Simulation summary

diamond-cubic germanium, interstitial Mn atom, at the measured lattice, charge +1, spin 2, about C3v symmetry, nucleus: Ge with 4 Ge at 2.45 Å, 4.91 Å from the atom with the most spin | DD-PBE0 on HSE06 geometries | atomic spin population (Voronoi partitioning): 0.003 electrons
tetragonal STO, Tc incorporated on the Ti sublattice, charge +2, spin 1/2, about C1 symmetry, nucleus: Ti with 6 O at 1.89 to 2.01 Å, 3.94 Å from the atom with the most spin | HSE06 (remark: some of the distortion may be the host's own) | atomic spin population (Voronoi partitioning): 0.003 electrons | d-orbital spin population in the atom's PAW sphere: 0.003 electrons